| compound | space group | case | theory | remark | result |
|---|---|---|---|---|---|
| HfZrSe2Te2 | C2/m | biaxially strained by -2.4% in the (100) plane, cell otherwise fixed | HSE06+D3(BJ) | - | calculated electronic band gap 0.00 eV |
| NaIn2GaF6 | Fm-3m | - | MS1 | - | electron band mass 0.49 m_0 |
| Pt-Zn-Sn compound Pt2Zn2Sn | P-3m1 | - | DFT (r2SCAN) | - | volume per atom 17.7 A^3/atom |
| CsKCu2Cd2S4 | Cmm2 | - | LDA+U | - | ⟨ε∞⟩ 5.228; direction-averaged n(0) 2.287 |
| MgZrAuAg | F-43m | - | r2SCAN+SOC | - | mean density of states in a window of roughly ±0.2 eV centred on EF 0.452 states/eV per atom; avg. Fermi velocity vF 4.745 10⁵ m/s |
| strontium bismuth molybdenum hydride Sr4BiMoH4 | Cmmm | - | DFT (r2SCAN) | doubtful: two programs disagree under PBEsol | max. atomic spin moment ms 4.387 μB |
| rubidium silver sulfide RbAgS | P-6m2 | - | MACE-MPA-0 (machine-learned potential) | - | volume per atom 28.1 A^3/atom |
| magnesium thallium tin sulfide MgTl2SnS4 | I-42m | - | DFT (PBEsol) | - | calculated electronic band gap 0.62 eV |
| rubidium yttrium telluride RbYTe2 | P-3m1 | - | hybrid DFT (HSE06) | - | calculated direct gap Eg,dir 2.524 eV |
| Zr3S2Se4 | P-3m1 | ε_biax = +2% in the (0001) plane | GFN1-xTB (tight binding) | doubtful: it relaxed to a cell whose proportions differ from the given one's by over 8% | volume per atom 24.0 A^3/atom |
| Zr-Pt-Sn compound ZrPtSn | P-62m | - | SevenNet-0 (machine-learned potential) | doubtful: it relaxed to a cell whose proportions differ from the given one's by over 8% | volume per atom 20.1 A^3/atom |
| La-Y-Au-Ag compound La5YAu4Ag2 | I4mm | - | MACE-MPA-0 (machine-learned potential) | without LO-TO splitting | highest optical phonon frequency at Γ 116 cm-1 |
| La-Pt-Zn compound LaPt4Zn | Cmmm | - | DFT (PBEsol) | without LO-TO splitting | highest optical phonon frequency at Γ 247 cm-1 |
| LiBa4CuC2O10 | I-42m | - | DFT (r2SCAN) | without LO-TO splitting | highest optical phonon frequency at Γ 1457 cm-1 |
| sodium lithium indium telluride NaLiIn2Te4 | I-4 | +1.5% shear deformation between [001] and [100] | DFT (PBEsol) | - | total (electronic + ionic) dielectric constant 9.6 |
| HfSnS4 | P3m1 | +1.5% uniaxial strain along [1-100] | r2SCAN+D3(BJ) | - | volume per atom 23.0 A^3/atom |